First-principles data

Within DFT (r2SCAN), a neutral Zn vacancy in Zr2ZnN (P63/mmc) (32-atom cell) is found to have an electronic DOS in a window of about ±0.4 eV centered on the Fermi energy of 0.503 states/eV per atom.
Within HSE12, a Ni atom occupying a Pd lattice site (Ni_Pd) in tetragonal Y-Pd-In compound Y₂Pd₂In (P4/mbm) (substitution level 1/12) is found to have an electronic DOS in a window of about ±0.4 eV centered on the Fermi energy of 0.381 states/eV per atom.
Within hybrid DFT (HSE06), a neutral Sr vacancy in SrZn3Ga (I4mm) (25-atom cell) is found to have an electronic DOS in a window of about ±0.4 eV centered on the Fermi energy of 0.372 states/eV per atom.
Within DFT (r2SCAN), tetragonal strontium lanthanum titanium oxide SrLaTi₂O₆ (P4/mmm) is found to have an electronic DOS in a window of about ±0.4 eV centered on the Fermi energy of 0.273 states/eV per atom.
A Ga atom occupying a Si lattice site (Ga_Si) in hexagonal strontium zinc silicide SrZnSi (P6₃/mmc) (substitution level 1/8) was studied in DFT (PBEsol), where its electronic DOS in a window of about ±0.4 eV centered on the Fermi energy equals 0.344 states/eV per atom.
Within DFT (r2SCAN), cubic Cr-Rh compound CrRh₇ (Fm3̄m) is found to have an electronic DOS in a window of about ±0.4 eV centered on the Fermi energy of 1.100 states/eV per atom, a spin polarization around the Fermi energy of 15.49 % and a highest spin magnetic moment among all atomic sites of 3.001 μ_B.
Within DFT (PBEsol), Fe substituting for Cu (next to 3 Ag and 9 Cu) in Ag3Cu2 (R-3m) (1 in 16) is found to have an electronic DOS in a window of about ±0.4 eV centered on the Fermi energy of 0.357 states/eV per atom, a spin polarization around the Fermi energy of -20.10 %, a net spin magnetization integrated over the cell of 2.684 μ_B and a highest spin magnetic moment among all atomic sites of 2.846 μ_B.
Within DFT (PBEsol), a neutral P self-interstitial (Pᵢ) in rhombohedral Y₈P₃Se₄S (R3̄m) (supercell size: 32 atoms) is found to have an electronic DOS in a window of about ±0.4 eV centered on the Fermi energy of 0.264 states/eV per atom.
Within DFT (LDA), Ti2NbRh2Cu2Al (Pmm2) is found to have an electronic DOS in a window of about ±0.4 eV centered on the Fermi energy of 0.804 states/eV per atom.
A neutral Zr vacancy (V_Zr) (site 3 of 8) in monoclinic Zr₈C₃N₅ (Cm) (supercell size: 48 atoms) was studied in hybrid DFT (HSE06), where its electronic DOS in a window of about ±0.4 eV centered on the Fermi energy equals 0.180 states/eV per atom.
Within WC, an Al atom occupying a Zn lattice site (Al_Zn) (site 2 of 5) in tetragonal Ti-Ag-Zn compound TiAg₃Zn₁₂ (P4/mmm) (x_Al = 8.33%) is found to have an electronic DOS in a window of about ±0.4 eV centered on the Fermi energy of 0.381 states/eV per atom.
Within MS-PBEl, an As atom occupying a Ge lattice site (As_Ge) (next to 2 Ge and 2 Si) in monoclinic Sn₃Ge₄Si₅ (Pm) (substitution level 1/8) is found to have an electronic DOS in a window of about ±0.4 eV centered on the Fermi energy of 0.134 states/eV per atom.
A C atom occupying an O lattice site (C_O) (next to 4 Y) in tetragonal yttrium molybdenum oxide Y₂Mo₂O₇ (I4₁/amd) (substitution level 1/28) was studied in hybrid DFT (HSE06) (remark: doubtful: the cells may be in different spin or electronic states, so their differences needn't come from the stated change), where its electronic DOS in a window of about ±0.4 eV centered on the Fermi energy equals 0.083 states/eV per atom and its spin polarization around the Fermi energy equals 90.91 %.
rhombohedral hafnium nitride Hf₅N₄ (R3̄m) was studied in vdW-DF3-opt2, where its electronic DOS in a window of about ±0.4 eV centered on the Fermi energy equals 0.423 states/eV per atom.
A F atom occupying a N lattice site (F_N) (site 4 of 4) in trigonal molybdenum chromium nitride Mo₇CrN₈ (P3m1) (x_F = 12.5%) was studied in DFT (LDA), where its electronic DOS in a window of about ±0.4 eV centered on the Fermi energy equals 0.465 states/eV per atom.
Within optB86b-vdW, a Ti atom occupying a Zr lattice site (Ti_Zr) in monoclinic ZrTe₃ (zirconium tritelluride) (P2₁/m) (substitution level 1/8) is found to have an electronic DOS in a window of about ±0.4 eV centered on the Fermi energy of 0.316 states/eV per atom.